Q: What does r²SCAN+rVV10 give for MoAu3P2 (No. 4)?
A: The net magnetic moment μ is 0.0 Bohr magnetons per atom.

Task: estimate the r²SCAN+U result for CrTiO3 (No. 2).
Answer: net magnetic moment μ 0.0 Bohr magnetons per atom

Task: estimate the r²SCAN+rVV10 result for SnMo2O7 (No. 13).
Answer: net magnetic moment μ 0.0 Bohr magnetons per atom

Task: estimate the r²SCAN+rVV10 result for CsV3Se3 (No. 11) (remark: the magnetic order is undecided).
Answer: net magnetic moment μ 0.0 Bohr magnetons per atom

Q: What does r²SCAN+rVV10 give for NbRuS4 (No. 7)?
A: The net magnetic moment μ is 0.0 Bohr magnetons per atom.

Task: estimate the r²SCAN+rVV10 result for BiNbSb2Te6 (No. 1).
Answer: net magnetic moment μ 0.0 Bohr magnetons per atom

Q: What does r²SCAN give for Y6Al2O (No. 225)?
A: The net magnetic moment μ is 0.0 Bohr magnetons per atom.

Task: estimate the r²SCAN result for CoNi2Ge2 (Pmn21).
Answer: net magnetic moment μ 0.0 Bohr magnetons per atom

Task: estimate the r²SCAN+rVV10 result for Li3Mg6Sb3N2 (P-3m1).
Answer: net magnetic moment μ 0.0 Bohr magnetons per atom

Task: estimate the r²SCAN+rVV10 result for MgAu2S2 (No. 33).
Answer: net magnetic moment μ 0.0 Bohr magnetons per atom

Task: estimate the r²SCAN result for SrRu2S5 (No. 2).
Answer: net magnetic moment μ 0.0 Bohr magnetons per atom

Q: What does r²SCAN give for SnSi3 (No. 1)?
A: The net magnetic moment μ is 0.0 Bohr magnetons per atom.

Q: What does r²SCAN give for HfGe2N4 (No. 194)?
A: The net magnetic moment μ is 0.0 Bohr magnetons per atom.

Q: What does r²SCAN+rVV10 give for MgW2CoP4 (P21/m)?
A: The net magnetic moment μ is 0.0 Bohr magnetons per atom.

Task: estimate the r²SCAN+U result for NiCoScF7 (No. 2).
Answer: net magnetic moment μ 0.1 Bohr magnetons per atom

Q: What does r²SCAN give for ScAl2N3 (No. 194)?
A: The net magnetic moment μ is 0.0 Bohr magnetons per atom.

Task: estimate the r²SCAN result for La5Rh3Se2 (R-3m).
Answer: net magnetic moment μ 0.0 Bohr magnetons per atom

Task: estimate the r²SCAN result for Ru4B (No. 194).
Answer: net magnetic moment μ 0.0 Bohr magnetons per atom

Q: What does r²SCAN give for Li8Ba4Fe4Al4As11P (No. 35)?
A: The net magnetic moment μ is 0.0 Bohr magnetons per atom.

Q: What does r²SCAN give for HfVZn2 (P4/nmm)?
A: The net magnetic moment μ is 0.2 Bohr magnetons per atom.

Q: What does r²SCAN give for fluorite-type platinum dialuminide (No. 225)?
A: The net magnetic moment μ is 0.0 Bohr magnetons per atom.

Q: What does r²SCAN give for Sn2Si (No. 11)?
A: The net magnetic moment μ is 0.0 Bohr magnetons per atom.

Q: What does r²SCAN+rVV10 give for ScSb3Te6 (No. 2)?
A: The net magnetic moment μ is 0.0 Bohr magnetons per atom.

Task: estimate the r²SCAN result for Ti2ReB3 (No. 62).
Answer: net magnetic moment μ 0.0 Bohr magnetons per atom